Ni2Cu5 (C2/c)
functional: PBEsol
near-Fermi-level density of states (DOS, window half-width ≈ 0.4 eV): 0.758 states/eV per atom

TaRuP (Pnma)
functional: PBEsol
near-Fermi-level density of states (DOS, window half-width ≈ 0.4 eV): 0.349 states/eV per atom

Mg2HfZrRh2Ga2 (P-4m2), P-4m2 order with 100% unlike pairs
functional: PBEsol
near-Fermi-level density of states (DOS, window half-width ≈ 0.4 eV): 0.443 states/eV per atom

PdRu6Sn4 (P3m1), at 9 GPa
functional: PBEsol
near-Fermi-level density of states (DOS, window half-width ≈ 0.4 eV): 0.962 states/eV per atom
maximum local spin moment: 0.021 μ_B

Sc2CoNiZn2 (C2/m)
functional: r2SCAN
near-Fermi-level density of states (DOS, window half-width ≈ 0.4 eV): 0.701 states/eV per atom
configurational energy (Pmma ordering taken as zero): -6.489 meV atom⁻¹

Mg4NiPtS8 (C2/m)
functional: PBEsol
remark: doubtful: the average over energy may be far from the value at the Fermi level itself, and can even change the other way
near-Fermi-level density of states (DOS, window half-width ≈ 0.4 eV): 0.360 states/eV per atom

Ti2MoSn (P42/mmc)
functional: PBEsol
near-Fermi-level density of states (DOS, window half-width ≈ 0.4 eV): 1.264 states/eV per atom
highest phonon frequency at q = 0 for the cell used in the calculation: 301.8 cm-1

NbVTi2O8 (C222), same cell size and shape as NbWTi2O8
functional: PBEsol
near-Fermi-level density of states (DOS, window half-width ≈ 0.4 eV): 0.344 states/eV per atom
DOS spin polarization near E_F: 70.79 %
maximum local spin moment: 1.367 μ_B

Ta2TiWCo8 (P-4m2)
functional: r2SCAN
near-Fermi-level density of states (DOS, window half-width ≈ 0.4 eV): 1.062 states/eV per atom
DOS spin polarization near E_F: -12.60 %
maximum local spin moment: 1.544 μ_B

Pd8Sn3Pb (Pm)
functional: r2SCAN
near-Fermi-level density of states (DOS, window half-width ≈ 0.4 eV): 0.351 states/eV per atom

Co6NiSn2Si2 (P3m1)
functional: HSE06
near-Fermi-level density of states (DOS, window half-width ≈ 0.4 eV): 0.272 states/eV per atom
DOS spin polarization near E_F: -20.92 %
maximum local spin moment: 1.913 μ_B

Fe3PtNi2 (Pmma)
functional: LDA
near-Fermi-level density of states (DOS, window half-width ≈ 0.4 eV): 0.984 states/eV per atom
DOS spin polarization near E_F: -15.39 %
maximum local spin moment: 2.626 μ_B

CrCu3 (I4/mmm)
functional: PBEsol
near-Fermi-level density of states (DOS, window half-width ≈ 0.4 eV): 0.381 states/eV per atom
maximum local spin moment: 3.106 μ_B
MAE (positive for easy axis): -0.013 meV atom⁻¹
magnetocrystalline anisotropy constant K (K > 0 for an easy axis): -0.172 MJ/m³
μ_orb of the most magnetic element: -0.013 μ_B
shear modulus (VRH average): 67.84 GPa

ordered LaCo2Si0.5Ge0.5N (Amm2), ISPIN = 1
functional: BEEF-vdW
near-Fermi-level density of states (DOS, window half-width ≈ 0.4 eV): 0.860 states/eV per atom

NbRu3O8 (C2/m), under biaxial strain of +2% in the (001) plane
functional: r2SCAN
near-Fermi-level density of states (DOS, window half-width ≈ 0.4 eV): 0.638 states/eV per atom
E_strain: 6.520 meV atom⁻¹
average in-plane stress (tensile positive): 5.045 GPa

Pt5Cu7 (Cm)
functional: r2SCAN
near-Fermi-level density of states (DOS, window half-width ≈ 0.4 eV): 0.573 states/eV per atom

SeS2 (selenium disulfide) (Pa-3)
functional: LDA
near-Fermi-level density of states (DOS, window half-width ≈ 0.4 eV): 0.403 states/eV per atom

Au4In3Sb (Fmmm)
functional: PBEsol
near-Fermi-level density of states (DOS, window half-width ≈ 0.4 eV): 0.390 states/eV per atom

In4B2P5Sb (P3m1), on the lattice of Ga4B2P5Sb
functional: AM05
remark: doubtful
near-Fermi-level density of states (DOS, window half-width ≈ 0.4 eV): 0.136 states/eV per atom

LuPt2Ge2 (I4/mmm)
functional: AM05
near-Fermi-level density of states (DOS, window half-width ≈ 0.4 eV): 0.515 states/eV per atom

hcp cobalt (P63/mmc), ferromagnetic alignment
functional: PBEsol
remark: doubtful
near-Fermi-level density of states (DOS, window half-width ≈ 0.4 eV): 1.040 states/eV per atom
DOS spin polarization near E_F: -39.71 %

In8N4P2SbAs (Cm)
functional: HSEsol
near-Fermi-level density of states (DOS, window half-width ≈ 0.4 eV): 0.095 states/eV per atom

LaFeNb2O7Br (P4/mmm)
functional: r2SCAN
near-Fermi-level density of states (DOS, window half-width ≈ 0.4 eV): 0.126 states/eV per atom
DOS spin polarization near E_F: -70.96 %
maximum local spin moment: 3.635 μ_B

YPt5 (Cm), same cell size and shape as PuPt5
functional: rVV10
near-Fermi-level density of states (DOS, window half-width ≈ 0.4 eV): 0.841 states/eV per atom